When rhombohedral C3 I3 Sb3 (No. 167) (at 3 GPa) is calculated with r2SCAN+D3(BJ), the direction-averaged hole mass m$_{h}$ (harmonic mean) is 0.737 m_e.